- NiSi(111) on top of PbSe(100): r2SCAN+rVV10 (remark: this method failed a lab check: work of separation) work of separation 1.40 J m⁻²
- Im-3m W(110) on P-6m2 InSe(0001): r2SCAN+rVV10 (remark: this method failed a lab check: work of separation) work of separation 1.58 J m⁻²
- P(010) on top of SnO$_2$(110), fit 2: r2SCAN+rVV10 work of separation 0.452 J m⁻², shortest interfacial contact distance 2.60 Å, interface dipole -1.21 eV
- P-3m1 La2O2S(0001) on C2/m AlNbO4(001): r2SCAN+rVV10 work of separation 1.18 J m⁻², shortest interfacial contact distance 1.83 Å, interface dipole -1.24 eV